Computed values

(-301) TB in monoclinic HfO2 by HSE06 (remark: not checked against measurements; a lower structure may exist) → work of separation per unit area 2.49 J m⁻²
gas-phase reaction Ti(SiH3)(OMe)3 → Ti(OMe)3 + SiH3 by ωB97M(2)//PBE0-D3(BJ) (remark: not checked against measurements) → ΔH_diss(298 K) of the bond 207.5 kJ/mol
Si(100)-(2×1), with one F on each dimer atom, one impact of a neutral 25 eV Ar atom, incident along the normal, on a line that passes 1.28 Å from F 1.5 Å above the top and 1.26 Å from Si at the top, slab at 0 K by r2SCAN molecular dynamics (remark: not checked against measurements; one trajectory, not a mean) → number of the slab's bonds left broken (between the atoms that remain, after relaxing) 2, number of new bonds in the slab (between the atoms that remain, after relaxing) 1
bare GaN(10-10), surface N atom (bonded to 3 Ga, and to C of the adsorbate; 0.1 Å above the adsorbate-free surface's top heavy atom) beside reacted InMe3 (split into CH3In (on Ga and N), CH3 (on N) and CH3 (on Ga)), coverage 1.01 per nm² by r2SCAN+rVV10 (remark: other products may be lower) → length of the shortest nitrogen–gallium bond 1.96 Å, N-Ga bond length (max) 1.98 Å, bond length between surface N and adsorbate C 1.48 Å
an isolated pair of neutral N and Y atoms, lowest electronic state found by scalar-relativistic r2SCAN → highest occupied molecular orbital energy at a separation of 0.45 Å -3.82 eV, highest occupied molecular orbital energy at a separation of 0.5 Å -3.49 eV, highest occupied molecular orbital energy at a separation of 0.6 Å -3.10 eV, highest occupied molecular orbital energy at a separation of 0.7 Å -2.76 eV, highest occupied molecular orbital energy at a separation of 0.8 Å -2.21 eV, highest occupied molecular orbital energy at a separation of 0.9 Å -2.76 eV
SiO2 on the polar faces of 4H-SiC (model 2), Si atom (bonded to 1 H at 1.47 Å and 3 C at 1.88 to 1.89 Å; 0.8 Å into the 4H-SiC from the interface at the Si face (0001) of 4H-SiC) in a stack by PBEsol ΔSCF on HSE06 geometries (remark: atoms' shifts narrowly missed their lab check; one small model of the interface; the frozen core made Si's shifts 12% too large in test molecules) → Si 2p BE shift (reference: mean peak position inside the 4H-SiC) -0.25 eV, initial-state term of ΔE_B(Si 2p) relative to the mean E_B inside the 4H-SiC -0.47 eV, Si 2p final-state shift vs. the mean BE inside the 4H-SiC 0.22 eV
amorphous Ga2O3, H atom (neighbours Ga at 1.61 Å (which has 3 O), Ga at 2.16 Å (3 O); nearest O at 2.60 and 2.69 Å) at an O vacancy holding one H (charge 0; as H on metal; the missing O was bonded to 3 Ga; nearest metals Ga at 1.8 Å, Ga at 1.9 Å, Ga at 2.1 Å, Ga at 3.1 Å and Ga at 3.3 Å) by LAK on r2SCAN geometries (remark: a learned potential made the glass; this form is never the stable one in HSE06) → spin-up minus spin-down s-electron count in the atomic PAW sphere 0.023 electrons
one Zr atom on suspended graphene containing a single C vacancy by r2SCAN+rVV10 (remark: not checked against measurements; leaving the opening costs more) → trans-sheet penetration energy barrier measured from the as-landed position 5.07 eV
interstitial H near the interfaces of the Hf0.5Zr0.5O2/SiO2/Si(001) structure, 1.6 Å into the amorphous SiO2 from interface 1, the upper (001) face of Si against SiO2, bonded to 1 Si at charge +1, bonded to 1 Si at charge -1, Fermi level at the VBM of Si, against H2 molecules by r²SCAN (remark: one site in one model; probably a metastable form; not checked against measurements) → E_form(q = 0) 2.32 eV
dissociation of adsorbed MoO2(NH) into adsorbed MoO2N and H on Mo/N-terminated β-Mo2N(001) by rev-vdW-DF2 → N-H separation at the saddle point for the dissociating bond 1.44 Å, TS imaginary mode frequency with a frozen slab (absolute value) 1300 cm-1, total net Bader charge of the adsorbed species in the TS geometry -1.51 e, E_ZPE(TS) − E_ZPE(IS) -0.18 eV
amorphous In-Ga-Zn-O (In:Ga:Zn = 3:1:1), O atom (neighbours Ga at 1.87 Å (which has 5 O), In at 2.13 Å (5 O), In at 2.16 Å (6 O), In at 2.51 Å (6 O)), defect-free, quenched sample 2, 1 eV broadening, energy scale calibrated to ZnO's measured peak by r2SCAN with a full core hole (remark: not checked against measurements; a learned potential made the glass) → O K-edge absorption intensity at the top of peak 1 of 3 (as a cross section) 1.07 Mb, O K-edge XAS peak cross-section (peak 2 of 3) 0.73 Mb, absolute height of the 3rd of 3 oxygen K-edge absorption peaks 0.37 Mb
the gas-phase reaction ReCp(CO)2(PH3) → ReCp(CO)(PH3) + CO by ωB97M(2)//PBE0-D3(BJ) (remark: not checked against measurements; a ground state's spin is unsure) → ΔH_diss(298 K) of the bond 298.8 kJ/mol
antiparallel bilayer of WS2 sliding from AbA BaB to AbA CbC stacking, sites lettered from the bottom, anions in capitals by optB86b-vdW (remark: not checked against measurements; sensitive to the choice of valence shells) → areal interlayer binding energy with AbA BaB stacking order 25.09 meV/Å^2, barrier to interlayer sliding (initial stacking AbA BaB) 22.38 meV per unit cell, area-normalised barrier to interlayer sliding from AbA BaB stacking 2.574 meV/Å^2, barrier to interlayer slip out of AbA CbC stacking 4.66 meV per unit cell, peak interlayer shear stress on sliding from AbA BaB stacking 574 MPa
SiH(NMe2)3 adsorbed on bare Si0.5Ge0.5(100), with buckled dimers (p(2×2)), coverage 0.82 per nm², intact by r2SCAN+rVV10 (remark: one random arrangement of the alloy) → shortest N(adsorbate)-Si(surface) bond length 1.97 Å, largest change in Si-N bond length on adsorption 0.178 Å, largest change in C-N bond length on adsorption 0.049 Å, largest change in Si-H bond length on adsorption -0.016 Å
amorphous oxide of In and Ga in the atomic ratio 3:1, In atom (bonded to 5 O; to 6 O without the defect; 3.42 Å from the defect) at an O vacancy (charge +2; the missing O was bonded to 4 In; nearest metals In at 2.0 Å, In at 2.2 Å, In at 2.3 Å, In at 3.0 Å and Ga at 3.2 Å) by HSE06 on r2SCAN geometries (remark: such values missed their lab check, which had only other elements; a learned potential made the glass) → ¹¹⁵In C_Q 171 MHz
clean molybdenum (110) surface, ordered monolayer of the phosphonic acid C18H39O3P (R-PO(OH)2 → RPO3H* + ½ H2, R = octadecyl), 3.58 molecules per nm², 1 per cell by r2SCAN+rVV10 on rev-vdW-DF2 geometries (remark: this kind of calculation missed its lab check; such changes were mostly too negative) → work function shift ΔΦ on coating -1.95 eV
amorphous Si3N4 with 4.3 × 10¹⁴ F/cm² and 4.3 × 10¹⁴ NH/cm², etch step (*N)3SiF + HCl(g) → (*N)2SiClF + *NH (HCl breaking the Si-N back bond), at the Si that starts bonded to F at 1.58, N at 1.73, N at 1.77 and N at 1.80 Å, whose 1.77 Å bond breaks, 1.16 nm² cell by HSE06-D3(BJ)//r2SCAN+rVV10 (remark: not checked against measurements; one patch of a glass that a learned potential made; one site of one small amorphous model; the surface is metastable, as it has a lower form) → adsorption energy ΔE_ads of the unreacted species (more negative = more strongly bound) -0.42 eV, reaction energy at the most favourable site found (product relative to separated reactants) -1.43 eV
the aqueous cleavage of the Si-N bond of Si(OSi(OH)3)(OH)2-NHSiH3 (a cluster model of nitride with silica on it) by water (helped by H3PO4), 3 further explicit waters, etchant at 1 mol/L, associative path by ωB97M-V/C-PCM//B3LYP-D4 (remark: this method missed its lab check; ωB97M-V's Si-N barriers are far below those from measured etch rates) → ΔG‡ at 25 °C (maximum rise in G from the reactants or any prior minimum) 37.7 kJ/mol, per-bond log10 TST rate (rate in s⁻¹) for 1 M etchant at T = 25 °C 6.2
amorphous InGaZnO4 of low density (5.24 g/cm³), O atom (neighbours Ga at 1.84 Å (which has 4 O), In at 2.11 Å (5 O), In at 2.12 Å (4 O); 2.98 Å from the defect) at an O vacancy (charge +2; the missing O was bonded to 2 In and 2 Zn; nearest metals Zn at 2.3 Å, In at 2.5 Å, Zn at 3.1 Å, Ga at 3.3 Å and In at 3.3 Å) by HSE06 ΔSCF on r2SCAN geometries (remark: not checked against measurements; a learned potential made the glass; without the cell's charged background, about 0.2 eV higher per unit of positive charge) → core-electron binding energy shift ΔCEBE of O 1s from the O mean in the defect-free film 0.83 eV
O vacancy with 2 N in place of 2 O beside it near the interface of amorphous Al2O3 on bixbyite In2O3(001), 0.0 Å into the bixbyite In2O3 from interface 1 by r²SCAN (remark: one site in one model; shallow levels aren't counted; includes a wider rearrangement of the stack) → q (stable for all E_F in the bixbyite In2O3 gap) 4 e
cubic magnesium oxide (Fm-3m), F_O defect, charge +1, no free-carrier scattering, 1e20 defects/cm³ by r2SCAN + T-matrix and Boltzmann transport (remark: this method missed its lab check on dopants that give free carriers) → mean rate of pure mass-difference scattering of phonons by defects at 2 THz 0.0013 ns⁻¹, mean rate of pure mass-difference scattering of phonons by defects at 3 THz 0.0062 ns⁻¹, mean rate of pure mass-difference scattering of phonons by defects at 4 THz 0.019 ns⁻¹, mean rate of pure mass-difference scattering of phonons by defects at 6 THz 0.090 ns⁻¹, mean rate of pure mass-difference scattering of phonons by defects at 8 THz 0.15 ns⁻¹, mean rate of pure mass-difference scattering of phonons by defects at 12 THz 12 ns⁻¹
the reaction H2* → 2 H* on Ru/Si-terminated CsCl-type RuSi(110) by harmonic transition-state theory on optB88-vdW//rev-vdW-DF2 (remark: the same calculation in rev-vdW-DF2 missed its lab check on barriers) → log10(k_f/s⁻¹) at 200 °C 12.4, log10(k_f/s⁻¹) at 300 °C 12.5, log10(k_f/s⁻¹) at 400 °C 12.6, log10 of the reverse rate coefficient in s⁻¹ per surface site at 300 °C, for unit coverages of the reacting species 10.9, common logarithm of the reaction probability per molecule striking the surface from the gas at 300 °C -0.5
hexagonal tantalum nitride (P-6m2), Mo_Ta defect, rich limits set by the pure elements or spontaneous vacancies, ignoring other compounds by optB86b-vdW on r2SCAN geometries (remark: not checked against measurements) → solution energy of Mo under Ta-rich conditions, relative to bulk Mo 1.38 eV, solution energy of Mo under N-rich conditions, relative to bulk Mo -1.29 eV
the reaction Ru(C2H5)Cp(CO)2(g) + 7/2 N2H4(g) → Ru(s) + 7 HCN(g) + 2 CO(g) + 17/2 H2(g) by CCSD(T) with measured sublimation enthalpies → enthalpy of reaction at 298 K 5.97 eV